{"formula": "[Ni(C6H5N3)(H2O)5]²⁺(aq)", "case": "octahedral, triplet, ligand bound by 1 ring N, protonated at ring N; ligand, in any protonation state: benzotriazole", "xc": "B3LYP-D4/C-PCM with no outer waters", "Ni-N(ring) coordination bond length [Å]": 2.052, "distance from Ni to the nearest coordinated water oxygen [Å]": 2.096, "length of the longest nickel–water bond [Å]": 2.103}
{"formula": "[Ni(C2H2N3)(H2O)5]⁺ in aqueous solution", "case": "octahedral, triplet, ligand bound by 1 ring N; ligand, in any protonation state: 1,2,4-triazole", "xc": "B3LYP-D4/C-PCM with no outer waters", "Ni-N(ring) coordination bond length [Å]": 2.021, "distance from Ni to the nearest coordinated water oxygen [Å]": 2.105, "length of the longest nickel–water bond [Å]": 2.117}
{"formula": "[Ni(C2H3N3)2(H2O)4]²⁺(aq)", "case": "octahedral, triplet, ligand bound by 2 ring N, protonated at ring N ×2; ligand, in any protonation state: 1,2,4-triazole", "xc": "B3LYP-D4/C-PCM with no outer waters", "Ni-N(ring) coordination bond length [Å]": 2.058, "distance from Ni to the nearest coordinated water oxygen [Å]": 2.109, "length of the longest nickel–water bond [Å]": 2.129}